First-principles data

| Crystal | Case | Functional | Remark | Energy of the initial state relative to the neutral site alone and H2 in the gas [eV] |
|---|---|---|---|---|
| missing O atom near the interface of noncrystalline SiO₂ with the β-Ga₂O₃(2̄01) surface | 1.7 Å into the β-Ga2O3 from interface 1, total charge 0, reaction: the O vacancy + H2 → 2 H on its cations | RPBE | one path at one site in one model; the start was held apart, and is no minimum; not checked against measurements | 1.66 |